Simulation summary

According to rev-vdW-DF2, CH3CCHC(ads) on Ni(111) has a closest C(ads)–Ni(surf) contact of 1.82 Å, a longest C–C bond in the adsorbed species of 1.51 Å and a carbon–hydrogen bond length in the adsorbate of 1.10 Å.

According to rev-vdW-DF2, CH2NC adsorbed on Ni/Si-terminated NiSi(111) has a closest C(ads)–Ni(surf) contact of 1.90 Å, a closest C(ads)–Si(surf) contact of 1.90 Å, a closest N(ads)–Si(surf) contact of 1.87 Å, a longest C–N bond in the adsorbed species of 1.46 Å and a carbon–hydrogen bond length in the adsorbate of 1.10 Å.

According to r²SCAN+rVV10, C2H2/NiAl(110), clean surface (undissociated, 1.08 molecules/nm²) has a shortest bond length between an C atom of the adsorbate and an Ni atom of the surface of 2.08 Å, a shortest bond length between an C atom of the adsorbate and an Al atom of the surface of 2.01 Å, a maximum adsorption-induced C–C bond length change of 0.194 Å and a maximum adsorption-induced C–H bond length change of 0.032 Å.

At the rev-vdW-DF2 level, CH3N(CH2)CHCN(CH2)CH3 adsorbed on δ-Ni2Si(100) (b < a < c setting) with Ni termination shows a closest C(ads)–Ni(surf) contact of 1.91 Å, a longest C–N bond in the adsorbed species of 1.47 Å and an adsorbate C–C bond length of 1.44 Å.